Computed values

* zinc-blende AlP (F-43m), Ta on Al's site, charge +2, no free-carrier scattering, 1e20 defects/cm³: r2SCAN + T-matrix and Boltzmann transport (remark: this method missed its lab check on dopants that give free carriers; the defect's scattering is probably a little low) lattice thermal conductivity at 300 K with defect scattering from force-constant changes only 63.6 W/mK
* ZnTe (F-43m), As on Te's site, charge -1, no free-carrier scattering: HSE06 (partly with r2SCAN force constants) + T-matrix and Boltzmann transport (remark: the same calculation in r2SCAN missed its lab check on dopants that give free carriers; the defect's scattering is probably a little low) 300 K lattice thermal conductivity at a defect density of 1E17 cm-3 17.9 W/mK, lattice thermal conductivity κ$_L$ (300 K, 1e18 defects/cm³) 17.9 W/mK, lattice thermal conductivity κ$_l$ (300 K, 1e19 defects/cm³) 17.7 W/mK, κ$_{latt}$(300 K) at a defect concentration of 1×10²⁰ cm⁻³ 16.1 W/mK, lattice thermal conductivity at 300 K for a defect concentration of 1 × 10²¹ cm⁻³ 10.1 W/mK
* zinc-blende InAs (F-43m), Bi on As's site, neutral: PBEsol (partly with r2SCAN force constants) + T-matrix and Boltzmann transport (remark: the same calculation in r2SCAN missed its lab check; the host's gap nearly or wholly closes in this functional) 300 K lattice thermal conductivity at a defect density of 1E17 cm-3 20.8 W/mK, lattice thermal conductivity κ$_L$ (300 K, 1e18 defects/cm³) 20.3 W/mK, lattice thermal conductivity κ$_l$ (300 K, 1e19 defects/cm³) 17.9 W/mK, κ$_{latt}$(300 K) at a defect concentration of 1×10²⁰ cm⁻³ 12.0 W/mK, lattice thermal conductivity at 300 K for a defect concentration of 1 × 10²¹ cm⁻³ 5.88 W/mK
* zinc-blende GaAs (F-43m), Ir on Ga's site, charge +1, 1 unpaired electron, no free-carrier scattering: PBEsol (partly with r2SCAN force constants) + T-matrix and Boltzmann transport (remark: the same calculation in r2SCAN missed its lab check on dopants that give free carriers; the defect's scattering is probably a little low; leaves out scattering by the defect's spin or reorientation; rough, as its electronic state depends on the k-points) 300 K lattice thermal conductivity at a defect density of 1E17 cm-3 35.7 W/mK, lattice thermal conductivity κ$_L$ (300 K, 1e18 defects/cm³) 34.2 W/mK, lattice thermal conductivity κ$_l$ (300 K, 1e19 defects/cm³) 27.4 W/mK, κ$_{latt}$(300 K) at a defect concentration of 1×10²⁰ cm⁻³ 14.7 W/mK, lattice thermal conductivity at 300 K for a defect concentration of 1 × 10²¹ cm⁻³ 5.01 W/mK
* beta-Ga$_2$O$_3$, Be dopant on a Ga site, tetrahedral Ga site, charge +1, no free-carrier scattering, 1e20 defects/cm³, averaged over directions: HSE06 (partly with r2SCAN force constants) + T-matrix and Boltzmann transport (remark: the same calculation in r2SCAN missed its lab check on dopants that give free carriers) κ$_{lat}$ at 300 K with the defects modeled as pure mass disorder 15.6 W/mK
* 3C-SiC, interstitial Pt, charge +2, no free-carrier scattering, 1e20 defects/cm³: PBEsol (partly with r2SCAN force constants) + T-matrix and Boltzmann transport (remark: the same calculation in r2SCAN missed its lab check on dopants that give free carriers; the defect's scattering is probably a little low; may not be converged in the phonon mesh; from a small supercell, whose images affect the defect strongly) lattice thermal conductivity at 300 K with defect scattering from force-constant changes only (defect mass neglected) 216 W/mK
* rhombohedral ZnInGaO$_4$ (R3m), Al dopant on an In site, ordered model, neutral, 1e20 defects/cm³: HSE06 (partly with r2SCAN force constants) + T-matrix and Boltzmann transport (remark: the same calculation in r2SCAN missed its lab check; the real, disordered material conducts heat much less well) phonon thermal conductivity parallel to the c-axis at T = 300 K 16.9 W/mK
* wurtzite GaN, interstitial Fe, charge +1, 3 unpaired electrons, no free-carrier scattering, averaged over directions: r2SCAN + T-matrix and Boltzmann transport (remark: this method missed its lab check on dopants that give free carriers; the defect's scattering is probably a little low; leaves out scattering by the defect's spin or reorientation) 300 K lattice thermal conductivity at a defect density of 1E17 cm-3 240 W/mK, lattice thermal conductivity κ$_L$ (300 K, 1e18 defects/cm³) 235 W/mK, lattice thermal conductivity κ$_l$ (300 K, 1e19 defects/cm³) 198 W/mK, κ$_{latt}$(300 K) at a defect concentration of 1×10²⁰ cm⁻³ 103 W/mK, lattice thermal conductivity at 300 K for a defect concentration of 1 × 10²¹ cm⁻³ 36.4 W/mK
* α-Al$_2$O$_3$ (R-3c), interstitial N, charge +3, no free-carrier scattering, averaged over directions: PBEsol (partly with r2SCAN force constants) + T-matrix and Boltzmann transport (remark: the same calculation in r2SCAN missed its lab check on dopants that give free carriers; the defect's scattering is probably a little low) 300 K lattice thermal conductivity at a defect density of 1E17 cm-3 36.4 W/mK, lattice thermal conductivity κ$_L$ (300 K, 1e18 defects/cm³) 36.3 W/mK, lattice thermal conductivity κ$_l$ (300 K, 1e19 defects/cm³) 34.8 W/mK, κ$_{latt}$(300 K) at a defect concentration of 1×10²⁰ cm⁻³ 26.5 W/mK, lattice thermal conductivity at 300 K for a defect concentration of 1 × 10²¹ cm⁻³ 13.6 W/mK
* diamond cubic Si (Fd-3m), interstitial Co, charge +1, 2 unpaired electrons, no free-carrier scattering: PBEsol (partly with r2SCAN force constants) + T-matrix and Boltzmann transport (remark: the same calculation in r2SCAN missed its lab check on dopants that give free carriers; leaves out scattering by the defect's spin or reorientation; sensitive to a small gap between the defect's levels) 300 K lattice thermal conductivity at a defect density of 1E17 cm-3 131 W/mK, lattice thermal conductivity κ$_L$ (300 K, 1e18 defects/cm³) 128 W/mK, lattice thermal conductivity κ$_l$ (300 K, 1e19 defects/cm³) 112 W/mK, κ$_{latt}$(300 K) at a defect concentration of 1×10²⁰ cm⁻³ 72.8 W/mK, lattice thermal conductivity at 300 K for a defect concentration of 1 × 10²¹ cm⁻³ 31.1 W/mK
* wurtzite AlN (P63mc), Ni on Al's site, charge -2, 1 unpaired electron, no free-carrier scattering, 1e20 defects/cm³, averaged over directions: r2SCAN + T-matrix and Boltzmann transport (remark: this method missed its lab check on dopants that give free carriers; the defect's scattering is probably a little low; leaves out scattering by the defect's spin or reorientation) 300 K lattice thermal conductivity with phonon MFPs boundary-limited to 20 nm 26.9 W/mK, 300 K lattice thermal conductivity with phonon MFPs boundary-limited to 100 nm 52.6 W/mK, 300 K lattice thermal conductivity with phonon MFPs boundary-limited to 1000 nm 80.9 W/mK
* Ge-I, substitutional Ni dopant, neutral, 1e20 defects/cm³: r2SCAN + T-matrix and Boltzmann transport (remark: this method missed its lab check; rough, as its electronic state depends on the k-points) 300 K lattice thermal conductivity with phonon MFPs boundary-limited to 20 nm 6.13 W/mK, 300 K lattice thermal conductivity with phonon MFPs boundary-limited to 100 nm 10.9 W/mK, 300 K lattice thermal conductivity with phonon MFPs boundary-limited to 1000 nm 15.1 W/mK
* wurtzite ZnO (P63mc), Pt on Zn's site, charge -1, 1 unpaired electron, Pt relaxed off the site, no free-carrier scattering, 1e20 defects/cm³, averaged over directions: HSE06 (partly with r2SCAN force constants) + T-matrix and Boltzmann transport (remark: the same calculation in r2SCAN missed its lab check on dopants that give free carriers; leaves out scattering by the defect's spin or reorientation) κ$_{lat}$ at 300 K with the defects modeled as pure mass disorder 33.4 W/mK
* cubic In$_2$O$_3$, Zn dopant on an In site, C2-symmetric In site, neutral, 1 unpaired electron: HSE06 (partly with r2SCAN force constants) + T-matrix and Boltzmann transport (remark: the same calculation in r2SCAN missed its lab check; leaves out scattering by the defect's spin or reorientation; the change in the bonds probably reaches beyond the atoms calculated) 300 K lattice thermal conductivity at a defect density of 1E17 cm-3 12.8 W/mK, lattice thermal conductivity κ$_L$ (300 K, 1e18 defects/cm³) 12.7 W/mK, lattice thermal conductivity κ$_l$ (300 K, 1e19 defects/cm³) 12.4 W/mK, κ$_{latt}$(300 K) at a defect concentration of 1×10²⁰ cm⁻³ 10.4 W/mK, lattice thermal conductivity at 300 K for a defect concentration of 1 × 10²¹ cm⁻³ 5.91 W/mK
* cubic BAs (F-43m), interstitial Co, charge +1, 2 unpaired electrons, no free-carrier scattering, 1e20 defects/cm³: r2SCAN + T-matrix and Boltzmann transport (remark: this method missed its lab check on dopants that give free carriers; leaves out scattering by the defect's spin or reorientation) 300 K lattice thermal conductivity with phonon MFPs boundary-limited to 20 nm 17.6 W/mK, 300 K lattice thermal conductivity with phonon MFPs boundary-limited to 100 nm 43.7 W/mK, 300 K lattice thermal conductivity with phonon MFPs boundary-limited to 1000 nm 84.8 W/mK
* zinc-blende GaSb (F-43m), Hf dopant on a Ga site, charge +1, no free-carrier scattering: r2SCAN + T-matrix and Boltzmann transport (remark: this method missed its lab check on dopants that give free carriers; the defect's scattering is probably a little low) 300 K lattice thermal conductivity at a defect density of 1E17 cm-3 36.1 W/mK, lattice thermal conductivity κ$_L$ (300 K, 1e18 defects/cm³) 34.7 W/mK, lattice thermal conductivity κ$_l$ (300 K, 1e19 defects/cm³) 27.4 W/mK, κ$_{latt}$(300 K) at a defect concentration of 1×10²⁰ cm⁻³ 14.8 W/mK, lattice thermal conductivity at 300 K for a defect concentration of 1 × 10²¹ cm⁻³ 5.44 W/mK
* zinc-blende GeSi (F-43m), Ir on Ge's site, ordered model, neutral, 1 unpaired electron, 1e20 defects/cm³: r2SCAN + T-matrix and Boltzmann transport (remark: this method missed its lab check; leaves out scattering by the defect's spin or reorientation; the real, disordered material conducts heat much less well) κ$_{lat}$ at 300 K with the defects modeled as pure mass disorder 47.0 W/mK, lattice thermal conductivity at 300 K with defect scattering from force-constant changes only 39.5 W/mK
* beta-Si$_3$N$_4$, interstitial C, charge -2, no free-carrier scattering, averaged over directions: r2SCAN + T-matrix and Boltzmann transport (remark: this method missed its lab check on dopants that give free carriers; the defect's scattering is probably a little low; rough, as it's largely extrapolated to long waves; this method makes the pure crystal's conductivity far too high) lattice thermal conductivity at 300 K for a defect concentration of 1 × 10²¹ cm⁻³ 27.6 W/mK
* diamond (C), substitutional Be dopant, charge +1, 3 unpaired electrons, no free-carrier scattering, 1e20 defects/cm³: HSE06 (partly with r2SCAN force constants) + T-matrix and Boltzmann transport (remark: the same calculation in r2SCAN missed its lab check on dopants that give free carriers; leaves out scattering by the defect's spin or reorientation; from a small supercell, whose images affect the defect strongly) 300 K lattice thermal conductivity with phonon MFPs boundary-limited to 20 nm 64.8 W/mK, 300 K lattice thermal conductivity with phonon MFPs boundary-limited to 100 nm 185 W/mK, 300 K lattice thermal conductivity with phonon MFPs boundary-limited to 1000 nm 451 W/mK